Calculated properties

sphalerite-type GaN with In occupying 4.17% of the cation sublattice, σ = 0, single SQS configuration, Ga46In2N48
functional: r²SCAN+rVV10
mean atomic charge of Ga from Bader analysis: 1.65 e
mean atomic charge of In from Bader analysis: 1.56 e
mean atomic charge of N from Bader analysis: -1.65 e

Ca/Hf co-substituted wurtzite GaN with cation-site fractions of 16.7% Ca and 16.7% Hf, (0001) layer biaxially strained by 0%, one Ga32Ca8Hf8N48 quasirandom cell, no configurational averaging
functional: r²SCAN+rVV10
mean atomic charge of Ga from Bader analysis: 1.63 e
mean atomic charge of Ca from Bader analysis: 1.45 e
mean atomic charge of Hf from Bader analysis: 2.31 e
mean atomic charge of N from Bader analysis: -1.71 e

polar Pca2₁ Hf0.5Zr0.5O2 containing Ga on 6.25% of cation sites together with compensating O-site vacancies on 1.56% of O sites, (111) layer biaxially strained by -1%, one Hf15Zr15Ga2O63 quasirandom cell, no configurational averaging
functional: r²SCAN+rVV10
mean atomic charge of Ga from Bader analysis: 2.01 e
mean atomic charge of Hf from Bader analysis: 2.73 e
mean atomic charge of Zr from Bader analysis: 2.68 e
mean atomic charge of O from Bader analysis: -1.35 e

layered hexagonal (held flat) GaN with Sc on 45.8% of the cation sites, stress-free, one quasi-random Ga26Sc22N48 cell
functional: r²SCAN+rVV10
mean atomic charge of Ga from Bader analysis: 1.66 e
mean atomic charge of Sc from Bader analysis: 1.89 e
mean atomic charge of N from Bader analysis: -1.77 e

P21/c ZrO2 co-doped with 6.25% Ga and 6.25% Sc on the cation sublattice, charge-compensated by vacancies on 3.12% of O sites, σ = 0, single SQS configuration, Zr28Ga2Sc2O62
functional: r²SCAN+rVV10
mean atomic charge of Ga from Bader analysis: 1.99 e
mean atomic charge of Zr from Bader analysis: 2.68 e
mean atomic charge of Sc from Bader analysis: 2.13 e
mean atomic charge of O from Bader analysis: -1.34 e

a-GaZnO_x (Ga:Zn = 5:1)
functional: DFT-r2SCAN
remark: a learned potential made the glass
⟨q_Bader⟩ of Ga: 1.97 e
⟨q_Bader⟩ of Zn: 1.35 e
⟨q_Bader⟩ of O: -1.32 e

antipolar orthorhombic (Pbca) Hf0.5Zr0.5O2 co-doped with 6.25 cat.% Ga and 6.25 cat.% Ta, σ = 0, single SQS configuration, Hf14Zr14Ga2Ta2O64
functional: r²SCAN+rVV10
mean atomic charge of Ga from Bader analysis: 2.02 e
mean atomic charge of Hf from Bader analysis: 2.73 e
mean atomic charge of Zr from Bader analysis: 2.69 e
mean atomic charge of Ta from Bader analysis: 3.04 e
mean atomic charge of O from Bader analysis: -1.34 e

rock salt Ga0.75Sc0.25N with Al on 25% of the cation sites, stress-free, one quasi-random Ga24Sc12Al12N48 cell
functional: r²SCAN+rVV10
mean atomic charge of Ga from Bader analysis: 1.73 e
mean atomic charge of Sc from Bader analysis: 1.91 e
mean atomic charge of Al from Bader analysis: 2.52 e
mean atomic charge of N from Bader analysis: -1.97 e

wurtzite GaN containing 50 at.% erbium relative to total cations, σ = 0, single SQS configuration, Ga24Er24N48
functional: r²SCAN+rVV10
mean atomic charge of Ga from Bader analysis: 1.60 e
mean atomic charge of Er from Bader analysis: 1.91 e
mean atomic charge of N from Bader analysis: -1.76 e

wz-GaN with Hf and compensating vacancies on 12.5% and 4.17% of the cation lattice sites, respectively, σ = 0, single SQS configuration, Ga40Hf6N48
functional: r²SCAN+rVV10
mean atomic charge of Ga from Bader analysis: 1.66 e
mean atomic charge of Hf from Bader analysis: 2.36 e
mean atomic charge of N from Bader analysis: -1.68 e

sphalerite-type GaN with Sc occupying 16.7% of the cation sublattice, σ = 0, single SQS configuration, Ga40Sc8N48
functional: r²SCAN+rVV10
mean atomic charge of Ga from Bader analysis: 1.64 e
mean atomic charge of Sc from Bader analysis: 1.88 e
mean atomic charge of N from Bader analysis: -1.68 e

zinc blende GaN with Sc on 8.33% of the cation sites, stress-free, one quasi-random Ga44Sc4N48 cell
functional: r²SCAN+rVV10
mean atomic charge of Ga from Bader analysis: 1.65 e
mean atomic charge of Sc from Bader analysis: 1.89 e
mean atomic charge of N from Bader analysis: -1.67 e

wurtzite GaN containing 16.7 at.% lanthanum relative to total cations, σ = 0, single SQS configuration, Ga40La8N48
functional: r²SCAN+rVV10
mean atomic charge of Ga from Bader analysis: 1.63 e
mean atomic charge of La from Bader analysis: 1.85 e
mean atomic charge of N from Bader analysis: -1.66 e

wurtzite GaN with 2.08% Mg on the cation sublattice and 2.08% O on the anion sublattice, σ = 0, single SQS configuration, Ga47MgN47O
functional: r²SCAN+rVV10
mean atomic charge of Ga from Bader analysis: 1.67 e
mean atomic charge of Mg from Bader analysis: 1.70 e
mean atomic charge of N from Bader analysis: -1.68 e
mean atomic charge of O from Bader analysis: -1.42 e

zinc blende GaN with Mg on 12.5% of the cation sites and compensating vacancies on 4.17% of the N sites, stress-free, one quasi-random Ga42Mg6N46 cell
functional: r²SCAN+rVV10
mean atomic charge of Ga from Bader analysis: 1.62 e
mean atomic charge of Mg from Bader analysis: 1.67 e
mean atomic charge of N from Bader analysis: -1.70 e

wurtzite GaN containing 16.7 at.% boron relative to total cations, (0001) layer biaxially strained by -2%, one Ga40B8N48 quasirandom cell, no configurational averaging
functional: r²SCAN+rVV10
mean atomic charge of Ga from Bader analysis: 1.67 e
mean atomic charge of B from Bader analysis: 2.24 e
mean atomic charge of N from Bader analysis: -1.76 e

sphalerite-type GaN with La occupying 33.3% of the cation sublattice, σ = 0, single SQS configuration, Ga32La16N48
functional: r²SCAN+rVV10
mean atomic charge of Ga from Bader analysis: 1.58 e
mean atomic charge of La from Bader analysis: 1.81 e
mean atomic charge of N from Bader analysis: -1.66 e

wurtzite GaN with Be on 25% of the cation sites and Sn on 25% of the cation sites, stress-free, one quasi-random Ga24Be12Sn12N48 cell
functional: r²SCAN+rVV10
mean atomic charge of Ga from Bader analysis: 1.64 e
mean atomic charge of Be from Bader analysis: 1.73 e
mean atomic charge of Sn from Bader analysis: 2.02 e
mean atomic charge of N from Bader analysis: -1.76 e

monoclinic (P21/c) ZrO2 with Ga on 12.5% of the cation sites and F on 6.25% of the anion sites, stress-free, one quasi-random Zr28Ga4O60F4 cell
functional: r²SCAN+rVV10
mean atomic charge of Ga from Bader analysis: 2.02 e
mean atomic charge of Zr from Bader analysis: 2.69 e
mean atomic charge of O from Bader analysis: -1.33 e
mean atomic charge of F from Bader analysis: -0.79 e

rock salt GaN with compensating vacancies on 2.08% of the cation sites and compensating vacancies on 2.08% of the N sites, fully relaxed Ga47N47 supercell
functional: r²SCAN+rVV10
mean atomic charge of Ga from Bader analysis: 1.75 e
mean atomic charge of N from Bader analysis: -1.75 e

Sc-substituted GaN in the layered hexagonal phase, kept flat, with Sc at 25% cation-site occupancy, +1% biaxial strain relative to the wurtzite phase's (0001) plane, one Ga36Sc12N48 SQS cell
functional: r²SCAN+rVV10
mean atomic charge of Ga from Bader analysis: 1.69 e
mean atomic charge of Sc from Bader analysis: 1.88 e
mean atomic charge of N from Bader analysis: -1.74 e

ZB GaN containing hafnium dopants on 6.25% of cation sites and compensating cation vacancies at a site fraction of 2.08%, σ = 0, single SQS configuration, Ga44Hf3N48
functional: r²SCAN+rVV10
mean atomic charge of Ga from Bader analysis: 1.65 e
mean atomic charge of Hf from Bader analysis: 2.32 e
mean atomic charge of N from Bader analysis: -1.66 e

wurtzite GaN containing 8.33 at.% lanthanum relative to total cations, (0001) layer biaxially strained by +2%, one Ga44La4N48 quasirandom cell, no configurational averaging
functional: r²SCAN+rVV10
mean atomic charge of Ga from Bader analysis: 1.64 e
mean atomic charge of La from Bader analysis: 1.87 e
mean atomic charge of N from Bader analysis: -1.66 e

zinc blende GaN with Zn on 16.7% of the cation sites and Zr on 16.7% of the cation sites, stress-free, one quasi-random Ga32Zn8Zr8N48 cell
functional: r²SCAN+rVV10
mean atomic charge of Ga from Bader analysis: 1.64 e
mean atomic charge of Zr from Bader analysis: 2.27 e
mean atomic charge of Zn from Bader analysis: 1.09 e
mean atomic charge of N from Bader analysis: -1.65 e